First-principles data

Q: What does HSE06 give for K2NiS2 in Immm?
A: The calculated energy band gap is 2.59 eV.

Q: What does PBEsol give for Be4Pd5Se in I4/mmm, tetragonal?
A: The calculated energy band gap is 0.00 eV.

Q: What does r2SCAN give for BaHfS9Si3 in P-6c2, hexagonal?
A: The calculated energy band gap is 1.90 eV.

Task: estimate the r2SCAN result for Co12Ni9Te4 in P4mm, tetragonal.
Answer: calculated energy band gap 0.00 eV

Task: estimate the r2SCAN result for Ag3AsSe4 in Pmn21.
Answer: calculated energy band gap 0.33 eV

Task: estimate the r2SCAN result for Ge4Sn13 in Fd-3m, cubic.
Answer: calculated energy band gap 0.63 eV

Task: estimate the r2SCAN+rVV10 result for KSbTe2 in R-3m.
Answer: calculated energy band gap 0.99 eV

Q: What does HSE06 give for GeS4SeZr2 in R3m, rhombohedral?
A: The calculated energy band gap is 0.68 eV.

Q: What does HSE06 give for Ge2K4PbSn in I-4, tetragonal?
A: The calculated energy band gap is 1.25 eV.

Task: estimate the r2SCAN result for ILa24OTe45 in Cm, monoclinic.
Answer: calculated energy band gap 0.00 eV

Q: What does r2SCAN+rVV10 give for beryllium carbonate in P6_3/m, hexagonal?
A: The calculated energy band gap is 4.91 eV.

Task: estimate the r2SCANh result for Ba2CuRuO6 in P63/mmc.
Answer: calculated energy band gap 0.99 eV

Q: What does r2SCAN+rVV10 give for As4Be2GeSi in C2, monoclinic?
A: The calculated energy band gap is 1.13 eV.

Task: estimate the HSE06 result for bismuth oxyselenide in I4/mmm, tetragonal.
Answer: calculated energy band gap 1.10 eV

Q: What does HSE06 give for FrMgSb in P4/nmm, tetragonal?
A: The calculated energy band gap is 1.37 eV.

Q: What does HSE06 give for RbLa3Hf4Sb2Te2O24 in P1?
A: The calculated energy band gap is 4.70 eV.